At the r2SCAN level, a Zn atom (bonded to 3 O; to 4 O without the defect; 1.34 Å from the defect) at an O vacancy holding one H (charge -1; as H on metal; the missing O was bonded to 4 Zn; nearest metals Zn at 1.3 Å, Zn at 1.7 Å, Zn at 1.7 Å, Zn at 2.8 Å and In at 3.3 Å) in amorphous indium zinc oxide with an atomic In:Zn ratio of 1:3 (remark: not checked against measurements; a learned potential made the glass; it may ionize in a larger cell; metals trap two of the electrons, and in HSE06 such forms are almost never as stable as charge +1; includes a lasting rearrangement of the glass; without the cell's charged background, about 0.2 eV higher per unit of positive charge; with the core hole its sign may differ) shows an initial-state Zn 1s binding-energy shift (relative to its element's mean in the defect-free film) of 0.65 eV and an initial-state Zn 1s binding-energy shift (relative to the same atom without the defect) of 0.67 eV.

At the r2SCAN level, a Zn atom (bonded to 4 O; 3.75 Å from the defect) at an O vacancy (charge 0; the missing O was bonded to 1 In and 3 Zn; nearest metals In at 1.7 Å, Zn at 1.7 Å, Zn at 1.7 Å, Zn at 2.6 Å and Zn at 3.3 Å) in amorphous indium zinc oxide with an atomic In:Zn ratio of 1:1 (remark: not checked against measurements; a learned potential made the glass; with the core hole its sign may differ) shows an initial-state Zn 1s binding-energy shift (relative to its element's mean in the defect-free film) of -0.10 eV and an initial-state Zn 1s binding-energy shift (relative to the same atom without the defect) of 0.09 eV.

At the r2SCAN level, a Zn atom (bonded to 3 O; to 4 O without the defect; 2.36 Å from the defect) at an O vacancy holding one H (charge -1; as H on metal; the missing O was bonded to 1 In, 1 Ga and 1 Zn; nearest metals Ga at 2.1 Å, Zn at 2.3 Å, Zn at 3.1 Å, In at 3.4 Å and Zn at 3.5 Å) in amorphous In-Ga-Zn oxide (In:Ga:Zn = 1:3:6) (remark: not checked against measurements; a learned potential made the glass; it may ionize in a larger cell; metals trap two of the electrons, and in HSE06 such forms are almost never as stable as charge +1; without the cell's charged background, about 0.2 eV higher per unit of positive charge; with the core hole its sign may differ) shows an initial-state Zn 1s binding-energy shift (relative to its element's mean in the defect-free film) of 0.77 eV and an initial-state Zn 1s binding-energy shift (relative to the same atom without the defect) of 0.67 eV.

According to r2SCAN, a Zn atom (bonded to 5 O; 2.42 Å from the defect) at an O vacancy (charge +2; the missing O was bonded to 1 In and 3 Zn; nearest metals Zn at 2.0 Å, In at 2.2 Å, Zn at 2.4 Å, Zn at 2.7 Å and Zn at 3.3 Å) in amorphous InGaZnO4 (remark: not checked against measurements; a learned potential made the glass; includes a lasting rearrangement of the glass; without the cell's charged background, about 0.2 eV higher per unit of positive charge; with the core hole its sign may differ) has an initial-state Zn 1s binding-energy shift (relative to its element's mean in the defect-free film) of 0.51 eV and an initial-state Zn 1s binding-energy shift (relative to the same atom without the defect) of 0.23 eV.

According to r2SCAN, a Zn atom (bonded to 4 O; 3.65 Å from the defect) at interstitial H (charge -1; as H on metal; nearest metals In at 1.8 Å, Ga at 2.0 Å, Ga at 2.6 Å, Zn at 2.8 Å and In at 3.4 Å) in amorphous mixed oxide of indium, gallium and zinc in the atomic proportions 5:1:3 (remark: not checked against measurements; a learned potential made the glass; usually not the lowest form at this charge; without the cell's charged background, about 0.2 eV higher per unit of positive charge; with the core hole its sign may differ) has an initial-state Zn 1s binding-energy shift (relative to its element's mean in the defect-free film) of -0.12 eV and an initial-state Zn 1s binding-energy shift (relative to the same atom without the defect) of -0.01 eV.

At the r2SCAN level, a Zn atom (bonded to 4 O; 3.92 Å from the defect) at interstitial H (charge -1; as H on metal; nearest metals In at 1.8 Å, In at 2.0 Å, Ga at 2.1 Å, In at 2.6 Å and In at 3.5 Å) in amorphous In-Ga-Zn oxide (In:Ga:Zn = 4:2:3) (remark: not checked against measurements; a learned potential made the glass; usually not the lowest form at this charge; without the cell's charged background, about 0.2 eV higher per unit of positive charge; with the core hole its sign may differ) shows an initial-state Zn 1s binding-energy shift (relative to its element's mean in the defect-free film) of -0.22 eV and an initial-state Zn 1s binding-energy shift (relative to the same atom without the defect) of -0.05 eV.

According to r2SCAN, a Zn atom (bonded to 4 O; 3.43 Å from the defect) at interstitial H (charge -1; as H on metal; nearest metals Zn at 1.7 Å, In at 1.9 Å, Zn at 2.5 Å, Ga at 3.0 Å and In at 3.1 Å) in amorphous mixed oxide of indium, gallium and zinc in the atomic proportions 3:1:1 (remark: not checked against measurements; a learned potential made the glass; usually not the lowest form at this charge; without the cell's charged background, about 0.2 eV higher per unit of positive charge; with the core hole its sign may differ) has an initial-state Zn 1s binding-energy shift (relative to its element's mean in the defect-free film) of 0.03 eV and an initial-state Zn 1s binding-energy shift (relative to the same atom without the defect) of -0.13 eV.

At the r2SCAN level, a Zn atom (bonded to 4 O; 3.66 Å from the defect) at an O vacancy holding two H (charge 0; as two H on metals; the missing O was bonded to 3 Ga; nearest metals Ga at 1.6 Å, Ga at 2.0 Å, Ga at 2.1 Å, Ga at 3.5 Å and Ga at 3.5 Å) in amorphous gallium zinc oxide with an atomic Ga:Zn ratio of 5:1 (remark: not checked against measurements; a learned potential made the glass; with the core hole its sign may differ) shows an initial-state Zn 1s binding-energy shift (relative to its element's mean in the defect-free film) of 0.16 eV and an initial-state Zn 1s binding-energy shift (relative to the same atom without the defect) of 0.22 eV.